Simulation summary

| Formula | Symmetry | Case | Method | Result | observed |
|---|---|---|---|---|---|
| SnS (tin sulfide) | P6₃/mmc, hexagonal | - | DFT (r2SCAN) | formation energy -0.32 eV/atom | SnS (Pnma): formation enthalpy -24 kcal/mol (298 K) |
| BaSrNi₂Zn₂Ge₄ | C222, orthorhombic | - | hybrid DFT (HSE06) | calculated band gap 0.00 eV | - |
| Sr-Ag-Au-Bi compound Sr₂AgAuBi₂ | P-4m2, tetragonal | uniaxial [100] strain of -2% | DFT (r2SCAN) | E_strain 1.871 meV per atom; stress along the uniaxial loading direction (positive for tension) -1.002 GPa | - |
| CoPd₇Si₂ (cobalt palladium silicide) | I4/mmm, tetragonal | - | DFT (r2SCAN) | max. atomic spin moment m_s 2.324 μ_B | - |